BaFeNpO5 in C2/c by r²SCAN+U → mean Bader basin volume (Ba) 24.5 Å³, mean Bader basin volume (Fe) 12.6 Å³, mean Bader basin volume (Np) 14.1 Å³, mean Bader basin volume (O) 15.5 Å³
monoclinic Cs₂Cu₃ZrF₁₂ in P2₁/m by r²SCAN+U → mean Bader basin volume (Cs) 36.2 Å³, mean Bader basin volume (Cu) 9.1 Å³, mean Bader basin volume (Zr) 9.6 Å³, mean Bader basin volume (F) 14.4 Å³
chalcopyrite In₀.₅Al₀.₅As by r²SCAN+rVV10 → mean Bader basin volume (In) 22.7 Å³, mean Bader basin volume (Al) 7.4 Å³, mean Bader basin volume (As) 35.3 Å³
triclinic K₄TiO₄ in P1̄ by r²SCAN → mean Bader basin volume (K) 20.3 Å³, mean Bader basin volume (Ti) 8.6 Å³, mean Bader basin volume (O) 19.5 Å³
La2MgIrO6 in P21/c by r²SCAN → mean Bader basin volume (La) 17.5 Å³, mean Bader basin volume (Mg) 4.4 Å³, mean Bader basin volume (Ir) 11.8 Å³, mean Bader basin volume (O) 12.2 Å³
monoclinic Mg₃Zn₄Ga₂ in C2/m by r²SCAN → mean Bader basin volume (Mg) 6.4 Å³, mean Bader basin volume (Zn) 21.4 Å³, mean Bader basin volume (Ga) 24.6 Å³
cubic Cs₂KIrF₆ in Fm3̄m by r²SCAN → mean Bader basin volume (Cs) 34.0 Å³, mean Bader basin volume (K) 17.6 Å³, mean Bader basin volume (Ir) 13.6 Å³, mean Bader basin volume (F) 14.9 Å³
C10H11NO4 in P-1 by r²SCAN+rVV10 → mean Bader basin volume (C) 9.2 Å³, mean Bader basin volume (H) 6.2 Å³, mean Bader basin volume (O) 15.9 Å³, mean Bader basin volume (N) 7.1 Å³
Ti8Si2C3N3 in P-3m1 by r²SCAN → mean Bader basin volume (Ti) 8.4 Å³, mean Bader basin volume (Si) 20.3 Å³, mean Bader basin volume (C) 12.3 Å³, mean Bader basin volume (N) 11.4 Å³
tetragonal CoNi₃ in I4/mmm by r²SCAN → mean Bader basin volume (Co) 10.3 Å³, mean Bader basin volume (Ni) 10.7 Å³
orthorhombic Eu₃BeO₅ in Pnma by r²SCAN → mean Bader basin volume (Eu) 14.9 Å³, mean Bader basin volume (Be) 1.3 Å³, mean Bader basin volume (O) 12.7 Å³
Nb2MnPd in P4/mmm by r²SCAN → mean Bader basin volume (Nb) 15.9 Å³, mean Bader basin volume (Mn) 14.6 Å³, mean Bader basin volume (Pd) 18.2 Å³
cubic KRaEuWO₆ in F4̄3m by r²SCAN → mean Bader basin volume (K) 17.9 Å³, mean Bader basin volume (Ra) 25.5 Å³, mean Bader basin volume (Eu) 14.7 Å³, mean Bader basin volume (W) 8.6 Å³, mean Bader basin volume (O) 14.2 Å³
tetragonal LiYAsH in P4/nmm by r²SCAN → mean Bader basin volume (Li) 3.5 Å³, mean Bader basin volume (Y) 15.1 Å³, mean Bader basin volume (As) 35.1 Å³, mean Bader basin volume (H) 8.4 Å³
orthorhombic AgHgSI in P2₁2₁2₁ by r²SCAN+rVV10 → mean Bader basin volume (Ag) 23.4 Å³, mean Bader basin volume (Hg) 25.6 Å³, mean Bader basin volume (S) 24.4 Å³, mean Bader basin volume (I) 41.9 Å³
AgCd in Pm-3m by r²SCAN → mean Bader basin volume (Ag) 19.2 Å³, mean Bader basin volume (Cd) 18.2 Å³
monoclinic C₄H₁₄Al₂N₂O₁₀P₂ in P2₁/c by r²SCAN+rVV10 → mean Bader basin volume (N) 10.5 Å³, mean Bader basin volume (H) 4.1 Å³, mean Bader basin volume (Al) 3.5 Å³, mean Bader basin volume (C) 7.7 Å³, mean Bader basin volume (P) 2.7 Å³, mean Bader basin volume (O) 15.9 Å³
tetragonal Pd₅CdAs in P4/mmm by r²SCAN → mean Bader basin volume (Pd) 16.8 Å³, mean Bader basin volume (Cd) 14.9 Å³, mean Bader basin volume (As) 14.0 Å³
tetragonal Ca₆AgAl in I4/mmm by r²SCAN → mean Bader basin volume (Ca) 29.1 Å³, mean Bader basin volume (Ag) 45.8 Å³, mean Bader basin volume (Al) 52.5 Å³
Zr3TaFe8 in R3m by r²SCAN → mean Bader basin volume (Zr) 14.1 Å³, mean Bader basin volume (Ta) 17.1 Å³, mean Bader basin volume (Fe) 14.4 Å³
Li2Si in R-3m by r²SCAN → mean Bader basin volume (Li) 3.9 Å³, mean Bader basin volume (Si) 42.6 Å³
rhombohedral Sr₄RhO₆ in R3̄c by r²SCAN → mean Bader basin volume (Sr) 16.5 Å³, mean Bader basin volume (Rh) 10.8 Å³, mean Bader basin volume (O) 14.2 Å³
AgNi(SO4)2 in P-1 by r²SCAN+U → mean Bader basin volume (Ag) 19.5 Å³, mean Bader basin volume (Ni) 8.8 Å³, mean Bader basin volume (S) 3.5 Å³, mean Bader basin volume (O) 14.3 Å³
monoclinic YScCr₂B₈ in P2/m by r²SCAN → mean Bader basin volume (Y) 12.2 Å³, mean Bader basin volume (Sc) 9.6 Å³, mean Bader basin volume (Cr) 9.3 Å³, mean Bader basin volume (B) 9.1 Å³